* SnCuZr [P63mc]: PET-OMAD-S (machine-learned potential) (remark: without LO-TO splitting) ω_max(Γ) 216 cm^-1
* Bi3AgO6 [P2/m], fixed CuBi3O6 cell: MACE-MPA-0 (machine-learned potential) (remark: without LO-TO splitting) ω_max(Γ) 545 cm^-1
* Ba4BiAs3O10 [P1], on the lattice of Ba4BiSb3O10: PBEsol (remark: without LO-TO splitting) ω_max(Γ) 695 cm^-1
* half-Heusler SnCoV: r2SCAN (remark: without LO-TO splitting) ω_max(Γ) 267 cm^-1
* Al4N3P [P-43m]: r2SCAN (remark: without LO-TO splitting) ω_max(Γ) 593 cm^-1
* ordered BCl1.5I1.5 [P-6], at 1 GPa: rVV10 (remark: without LO-TO splitting) ω_max(Γ) 880 cm^-1
* GaCoMn2 [F-43m], +0.8% (111) biaxial strain: PBEsol (remark: doubtful; without LO-TO splitting) ω_max(Γ) 289 cm^-1
* Sr2CuS3 [Immm]: SevenNet-l3i5 (machine-learned potential) (remark: without LO-TO splitting) ω_max(Γ) 245 cm^-1
* RhCdTlCl6 [P312], (10-10) in-plane biaxial strain of +1%, no out-of-plane cell relaxation: HSE06 (remark: without LO-TO splitting) ω_max(Γ) 315 cm^-1
* In2AlBAs4 [Amm2], +0.75% biaxial strain in the (001) plane: MACE-MPA-0+D3(BJ) (machine-learned potential) (remark: without LO-TO splitting) ω_max(Γ) 398 cm^-1
* lanthanum oxyselenide [I4/mmm], +1% (001) biaxial strain: r2SCAN (remark: without LO-TO splitting) ω_max(Γ) 435 cm^-1
* TlLiCd3O4 [Cm]: r2SCAN (remark: without LO-TO splitting) ω_max(Γ) 537 cm^-1
* Zn2GeTe4 [I-4]: PBEsol (remark: without LO-TO splitting) ω_max(Γ) 234 cm^-1
* Fr2NaGaCl5F [I4mm], +5.4% shear strain between [110] and [001]: r2SCAN (remark: without LO-TO splitting) ω_max(Γ) 452 cm^-1
* ordered Cs0.5Rb0.5PbCl3 [Pmn21]: PET-OMat-S+D3(BJ) (machine-learned potential) (remark: without LO-TO splitting) ω_max(Γ) 217 cm^-1
* Pb3ZrLa4O4 [I4mm]: MACE-MPA-0 (machine-learned potential) (remark: without LO-TO splitting) ω_max(Γ) 461 cm^-1